Computed values

formula	symmetry	method	remark	result
tetragonal aluminium sulphide	-	r2SCAN	-	net magnetization 0.0 μB per atom
GeV2S5	P-4m2, tetragonal	r2SCAN+rVV10	-	computed band gap E_g 0.2 eV
Ti11CrAl6N6	P31m, trigonal	r2SCAN	-	maximum atomic magnetic moment μ_max 2.15 μB; J_s 0.00 T; modulus of the electron spin polarization P(E_F) 0.00 %; min(E_non-FM) − E_FM -78 meV per magnetic atom
In2Sn2S5	P21/m, monoclinic	r2SCAN+rVV10	-	mass per unit volume 5.09 g/cc; energy relative to competing phases 127 meV atom⁻¹; E_coh 3.60 eV/atom; DOS at the Fermi level 0.27 per eV per atom
ordered Sc0.5In0.5N	P-4m2, tetragonal	r2SCAN	-	ΔE_f -1.0 eV/atom
MnAl3(110) surface	I4/mmm, tetragonal	r2SCAN	-	surface energy σ 1.2 J m-2
VCo(111) surface	Pm-3m, cubic	r2SCAN+rVV10	-	work function Φ 3.7 eV
AgHg6InSi4O4F24(212) surface	P1, triclinic	r2SCAN	may be polar	surface energy σ 0.4 J m-2